Calculated properties

Co1 Cu1 Ni1 S4 (space group Imma, orthorhombic), neutral copper monovacancy, 28 atoms per supercell, pure elements as reference | DFT-HSE06 (remark: doubtful: it includes the strain energy of another functional's geometry) | formation energy: 1.51 eV
Cu3 Na2 P2 Rb1 (space group R3̄m, rhombohedral), neutral phosphorus monovacancy, 32 atoms per supercell, pure elements as reference | DFT-r2SCAN | formation energy: 3.36 eV